Calculated properties

C15 Pt₂Na in Fd3̄m, #227 was studied in r2SCAN meta-GGA, where its lowest principal value of ρe-ph at 300 K from the r2SCAN functional equals 11.13 uOhm cm, its maximum-to-minimum directional resistivity ratio from the r²SCAN functional equals 1, its phonon contribution to the resistivity at 77 K (Ziman formula, r2SCAN meta-GGA) equals 2.15 uOhm cm, its temperature coefficient of the phonon-limited resistivity at 300 K in r2SCAN equals 0.35 % per K, its Drude momentum relaxation time at T = 300 K calculated with r²SCAN equals 14.3 fs and its r2SCAN plasma frequency equals 5.55 eV.

Within r2SCAN meta-GGA, NbBaO₃ in P6₃/mmc, #194 is found to have a density of 6.35 g/cm^3 and an atomisation energy per atom of 6.44 eV per atom.

AlGa in P3̄m1, #164 was studied in r2SCAN meta-GGA, where its net spin moment equals 0.00 μB/atom.

Within DD-r2SCANH with spin-orbit coupling, In₂CuSe₃I in P1, #1 is found to have a theoretical band-gap energy of 1.60 eV.

VCaNaO₄ in Cmcm, #63 (temperature: 300) was studied in r2SCAN meta-GGA, where its lattice thermal conductivity along the c axis at 300 K (BTE, r2SCAN) equals 3.59 W/m·K.

ReTa₂Ti in Fm3̄m, #225 was studied in r2SCAN meta-GGA, where its maximum magnetic moment on an individual atom equals 0.82 Bohr magnetons, its net magnetization equals 0.00 T, its absolute value of the spin polarization at EF equals 0.0 % and its energy change from FM to the most stable non-FM ordering equals -37 meV per magnetic atom.

SnIn₄ in P3m1, #156 (wavelength: 633, thickness: 10) was studied in DFT (PBEsol), where its smallest eigenvalue of the plasma frequency tensor equals 8.56 eV, its reflectance R at λ = 633 nm equals 91 %, its plasmonic quality factor −ε1/ε2 at 633 nm equals 2.90, its CIELAB L* equals 96, its a* (+ red, − green) equals 0.00 and its color coordinate b* equals 0.00.

MnSr₂LiH₆ in P3̄m1, #164 was studied in HSE06 hybrid DFT, where its theoretical band-gap energy equals 2.96 eV.

Within r2SCAN, of the electrons alone, at long wavelengths, AgK₂As in Cmcm, #63 is found to have a birefringence magnitude of 0.573 and a refractive index n of 2.504.

Within Boltzmann equation in PET-MAD, on a structure that the potential relaxed and DFT didn't, AlCoLi₂O₄ in R3̄m, #166 (temperature: 300) is found to have an average lattice thermal conductivity at 300 K from the Boltzmann transport equation with a machine-learned potential of 16.89 W/m·K, a κL along the highest-κL direction (BTE, MLIP, 300 K) of 22.83 W/m·K, a lattice thermal conductivity along the least conductive direction at 300 K (BTE, machine-learned potential) of 5.01 W/m·K, a max-to-min anisotropy ratio of the phonon thermal conductivity at 300 K from BTE calculations with a machine-learned force field of 4.56, an average lattice thermal conductivity without isotope scattering at 300 K from the Boltzmann transport equation with a machine-learned interatomic potential of 17.22 W/m·K and a MLIP-BTE average phonon linewidth normalized by frequency at 300 K of 1.7 %.

Within r2SCAN meta-GGA, 2H-PbI₂ is found to have a r2SCAN high-frequency relative permittivity of 5.83. Experimentally, PbI2 (P-3m1) has an electronic permittivity of 5.9 (2H, along c).

MgCuBO₃ in P2₁/m, #11 was studied in r2SCAN+rVV10 with independent particles and HSE06's gap, at long wavelengths, where its zero-frequency birefringence at the independent-particle level equals 0.265 and its static refractive index in the independent-particle approximation equals 2.01.